Q: What does r2SCAN give for AgIn2AsS2 (space group I-4m2, No. 119)?
A: The heat of formation is -0.50 eV per atom.